Calculated properties

Calculations on a C atom (bonded to 3 H and C) of intact adsorbed BuOH on hydroxylated (001) surface of anatase TiO$_2$ with 4.7 terminal OH groups per nm² (coverage 0.78 per nm²) with PBEsol ΔSCF on r2SCAN+rVV10 geometries (remark: the real surface's full reconstruction is left out) yield a C 1s binding energy (referenced to the vacuum level of the adsorbate-free surface, calibrated to one measured line) of 290.09 eV.

With HSE, we obtain for a nearest-neighbor Ti$_\text{Si}$–C$_\text{Si}$ pair in beta-trisilicon tetranitride (in its lowest form at each charge) (remark: the supercell may bias an open shell's anisotropy; its two charges lie on unlike sites or axes; it may have changed its form; not checked against measurements) an ε(0/-1) − E$_{VBM}$ at -2% biaxial (001) strain of 3.498 eV.

Calculations on interstitial H next to interstitial H in BN (F-43m) (charge +1, spin 1/2, about C3v symmetry, nucleus: N with 4 B at 1.51 to 1.58 Å, 2.01 Å from the atom with the most spin, mean of 3 alike) with r2SCAN on HSE06 geometries (remark: this charge is never the stable one) yield a ¹⁴N NQCC of 0.76 MHz and a net spin within the atom's Voronoi cell of 0.034 electrons.

With r²SCAN, we obtain for an extra N atom in amorphous Ti35Al15N50 (in one cell, at the most stable site, with nearby atoms Al 1.84, Ti 1.89, Ti 2.06, Ti 2.26, Ti 2.40 Å away, without zero-point energy) (remark: not checked against measurements; a learned potential made the glass) an energy of solution per solute atom at the most favorable site with respect to gas-phase N$_2$ of -2.50 eV.

With HSE06 on r2SCAN geometries, we obtain for an extra Y atom in amorphous LaAlO3 (charge +2, Fermi level at mid-gap, mean over cells' lowest sites) (remark: not checked against measurements; a learned potential made the glass; charge or spin leaves the guest in some cells) a solution energy relative to an isolated Y atom of -7.13 eV.

With HSE, we obtain for Bi on Si's site next to interstitial N in diamond cubic Si (Fd-3m) (charge +1, spin 1/2, about Cs symmetry, nucleus: N with 3 Si at 1.73 to 1.76 Å, part of the defect, 1.73 Å from the atom with the most spin) (remark: sensitive to the k-mesh) a ¹⁴N NQCC of -2.43 MHz, an EFG asymmetry parameter η of 0.54, a net spin within the atom's Voronoi cell of 0.031 electrons, a PAW-sphere s spin population of the atom of 0.003 electrons and a p-projected spin magnetization within the atom's PAW sphere of 0.014 electrons.

Calculations on a nearest-neighbor Be$_\text{i}$–B$_\text{Ga}$ pair in alpha-gallium mononitride (charge +1, spin 1/2, about Cs symmetry) with r2SCAN on HSE06 geometries (remark: this charge is never the stable one) yield a summed spin population Σρ(B) of 0.50 electrons, a summed spin population Σρ(Be) of 0.02 electrons, a summed spin population Σρ(Ga) of 0.18 electrons and a summed spin population Σρ(N) of 0.30 electrons.

With DD-r2SCAN, we obtain for the P$_\text{O}$ defect in β-gallia (on the O site with 3 Ga neighbours at a mean 1.91 Å, net spin 1 μB at charge +2 and 0 μB at charge +1, in a metastable form at charge +1) (remark: one charge is never the lowest (negative U); the host also self-traps holes; such barriers missed their lab check, and real ones can be far lower) a height of the crossing point above the initial-state minimum in the configuration coordinate diagram, hole capture at q = +1 of 0.70 eV and an activation barrier for capture of a hole at charge +1, Marcus model of 0.52 eV.

Calculations on the reaction Ru(acac)2(CO)2* + O* → Ru(CH3C(O)CHC(CH2)O)(acac)(CO)2* + OH* on Ru(10-15) (acac: acetylacetonate) with harmonic transition-state theory on r2SCAN+rVV10//rev-vdW-DF2 (remark: the same calculation in rev-vdW-DF2 missed its lab check on barriers; a lower path, on which other bonds change too, may exist; the barrier may be far too high, as the path may not begin at the reactant's lowest pose) yield a log10 of the forward rate constant in s⁻¹ at 200 °C, per site at unit coverages of -1.5 and a log10 of the forward rate constant in s⁻¹ at 300 °C, per site at unit coverages of 1.0.

With detailed balance with unit sticking on RPBE//rev-vdW-DF2, we obtain for cyclo[C(CH2)CHCHCHCH] adsorbed on Ir(100) (remark: the same calculation in rev-vdW-DF2 missed its lab check on binding energies) a log10(k$_d$/s⁻¹) for desorption at 200 °C of -8.7, a log10(k$_d$/s⁻¹) for desorption at 300 °C of -3.9 and a log10(k$_d$/s⁻¹) for desorption at 400 °C of -0.6.

Calculations on C on O's site next to Zr on Al's site in α-Al2O3 (R-3c) (charge 0, spin 1/2, about C1 symmetry, nucleus: O with 3 Al at 1.84 to 1.98 Å and 1 Zr at 2.08 Å, 4.05 Å from the atom with the most spin) with r2SCAN on HSE06 geometries yield a ¹⁷O quadrupole coupling constant of 2.27 MHz and a net spin within the atom's Voronoi cell of 0.030 electrons.

Calculations on the In$_\text{C}$ defect in 3C-carborundum (charge +1, 2 unpaired electrons, no free-carrier scattering) with HSE06 (partly with r2SCAN force constants) + T-matrix and Boltzmann transport (remark: the same calculation in r2SCAN missed its lab check on dopants that give free carriers; the defect's scattering is probably a little low; leaves out scattering by the defect's spin or reorientation; may not be converged in the phonon mesh; rough, as its electronic state depends on the k-points) yield a defect concentration giving Δκ$_L$/κ$_L$,0 = −10% at 300 K of 1.3e+18 cm^-3 and a defect concentration giving Δκ$_L$/κ$_L$,0 = −50% at 300 K of 2.2e+19 cm^-3.

With r²SCAN, we obtain for the H$_\text{i}$ defect in hexagonal lanthanum(III) oxide (P$\bar{3}$m1) (charge -1, D3d symmetry, atom: the defect's H, with 6 O and 6 La as neighbours) a highest local vibrational mode (LVM) frequency with only this atom allowed to move of 969 cm-1, an Einstein wavenumber along the intermediate principal axis (all other atoms fixed) of 963 cm-1 and an Einstein wavenumber along the softest principal axis (all other atoms fixed) of 686 cm-1.

With PBE0-D3(BJ)//ωB97X-D3(BJ), we obtain for the bimolecular gas-phase insertion step SiHCl + BCl$_3$ → BCl$_2$SiHCl$_2$ a ΔH$_r$(T = 298 K) of -203.3 kJ mol⁻¹.

Calculations on gaseous SnMe3(SiH3) (name: trimethyl(silyl)tin) with binary-encounter-Bethe (BEB) theory on Hartree-Fock orbitals with an ωB97M-V threshold (remark: this method missed its lab check) yield a maximum total EI cross section of 17.4 Å².

With harmonic transition-state theory on r2SCAN+rVV10//rev-vdW-DF2, we obtain for the reaction O2* → 2 O* on Al/Cu-terminated η2-CuAl(001) (axes b < c < a) (remark: the same calculation in rev-vdW-DF2 missed its lab check on barriers; the saddle has no imaginary mode on a rigid slab; it probably has a faster way to split; the saddle is mainly another motion than the bond's breaking) a log10 of the forward rate constant in s⁻¹ at 200 °C of 11.7, a log10 of the forward rate constant in s⁻¹ at 300 °C of 11.9, a log10 of the forward rate constant in s⁻¹ at 400 °C of 11.9, a common logarithm of the rate constant of the back reaction in s⁻¹ per site, at 300 °C and unit coverages of -22.6 and a log10 of the fraction of gas-phase collisions with the surface that lead to reaction at 300 °C of 0.0.